CsNa2SbBr6 in R3, 121Sb Mössbauer spectrum by r2SCAN+rVV10 -> Sb isomer shift relative to InSb -9.49 mm/s, e²qQ for Sb 1.19 mm/s, Sb-site V_zz -2.71 ×10²¹ V/m², Sb quadrupolar asymmetry parameter η_Q 0.00
orthorhombic dititanium oxide (Ti2O) in Pnnm, no. 58 by r²SCAN -> ε′(633 nm) 8.0, imaginary part of the dielectric function at 633 nm 22
tetragonal Sr2NiPt3Sn4 in P-4m2, no. 115 by r²SCAN -> colour parameter L* 81, color coordinate a* 0.00, CIE b* 6, C*_ab 6
MgSc2NbN4 in P2/m by r²SCAN -> Sc 3d orbital occupancy per atom 1.5, centroid of the occupied Sc 3d PDOS (E_F = 0) -3.99 eV, Nb 4d orbital occupancy per atom 3.1, centroid of the occupied Nb 4d PDOS (E_F = 0) -4.61 eV, N 2p orbital occupancy per atom 4.3, centroid of the occupied N 2p PDOS (E_F = 0) -4.13 eV
triclinic C11H12O2 in P-1, no. 2 by r2SCAN+rVV10 shifted to the HSE06 gap -> long-wavelength refractive index 1.76, electronic part of the relative permittivity (ε_el) 3.09, real part of the complex refractive index at 589 nm 1.80, long-wavelength birefringence 0.326, 589 nm birefringence 0.375, V-number 22
monoclinic LaRuAl11 in C2/m, no. 12 by r²SCAN (remark: metallic, and in good metals electrons carry most of the heat) -> ratio of bulk to shear moduli (K/G) 1.84, longitudinal speed of sound 6.45 km/s, shear wave velocity 3.62 km/s, mean sound speed 4.03 km/s, Debye temperature 466 K, amorphous limit of the lattice thermal conductivity 1.1 W/m·K
triclinic Y3Os2O10 in P-1, no. 2 by HSE -> magnitude of the largest Os magnetic moment within atomic spheres 0.22 μ_B, magnitude of the largest O magnetic moment within atomic spheres 0.10 μ_B
orthorhombic AgPtSbS3 in P2_12_12_1, no. 19 by r²SCAN -> E_form -0.35 eV per atom
orthorhombic RaPaO3 in Pnma, no. 62 by HSE -> calculated E_g (direct) 1.75 eV
tetragonal SrLaAu2 in P4/mmm, no. 123 by r²SCAN -> interband contribution to ε_2 at 3 eV 3.5, interband contribution to ε_2 at 5 eV 6.8
orthorhombic MgZr2In3 in Cmmm, no. 65 by r²SCAN -> compression modulus 87 GPa
orthorhombic Ni5AlSi2 in Pbam, no. 55 by r²SCAN -> E_form -0.49 eV per atom
cubic K4CdNp3O12 in Im-3m, no. 229 by r²SCAN -> electron effective mass 2.70 m_e
PdGa8 in I4/mmm by r²SCAN -> ħω_p 9.03 eV, rms Fermi velocity ⟨v_F²⟩^(1/2) 12.1 ×10⁵ m/s, product of resistivity and mean free path 7.79 ×10⁻¹⁶ Ω m², minimum plasma frequency 8.63 eV, maximum Drude plasma frequency 9.78 eV, resistivity scaling figure of merit ρλ for the best axis 6.63 ×10⁻¹⁶ Ω m²
rhombohedral Ba3CeScS6 in R-3c, no. 167 by HSE -> calculated band gap E_g 2.71 eV
monoclinic C9H10O3 in P2_1, no. 4 by HSE -> calculated E_g (direct) 4.61 eV, calculated E_g^SOC 4.56 eV
Ba5VN5 in C2/m by r2SCAN+rVV10 -> P(E_F) -90 %
tetragonal ScFe2B2C in I4/mmm, no. 139 by r²SCAN -> bandwidth of hyperbolic dispersion 0.00 eV, ⟨ε_2^inter⟩ (800–2500 nm) 34
orthorhombic Rb2CoO3 in Cmce, no. 64 by r2SCAN+U -> ratio of bulk to shear moduli (K/G) 2.10, longitudinal speed of sound 3.85 km/s, shear wave velocity 2.08 km/s, mean sound speed 2.32 km/s, Debye temperature 259 K, amorphous limit of the lattice thermal conductivity 0.63 W/m·K
tetragonal Cs3WH8 in I-42m, no. 121 by r²SCAN -> average volume per atom 17.6 Å³ per atom
triclinic RbY(SeO3)Cl2 in P-1, no. 2 by r²SCAN -> ratio of bulk to shear moduli (K/G) 2.15, longitudinal speed of sound 3.80 km/s, shear wave velocity 2.04 km/s, mean sound speed 2.28 km/s, Debye temperature 234 K, amorphous limit of the lattice thermal conductivity 0.52 W/m·K
orthorhombic HfMoCr in Imma, no. 74 by r²SCAN -> calculated E_g^SOC 0.00 eV
tetragonal Sr2Pd3GaSn4 in P-4m2, no. 115 by r²SCAN -> mean Bader basin volume V_Bader of Sr 19.8 Å3, mean Bader basin volume V_Bader of Pd 24.6 Å3, mean Bader basin volume V_Bader of Ga 20.9 Å3, mean Bader basin volume V_Bader of Sn 25.3 Å3
tetragonal YRu2IrC in P4/mmm, no. 123 by r²SCAN -> mean Bader basin volume V_Bader of Y 12.7 Å3, mean Bader basin volume V_Bader of Ru 16.3 Å3, mean Bader basin volume V_Bader of Ir 18.4 Å3, mean Bader basin volume V_Bader of C 7.7 Å3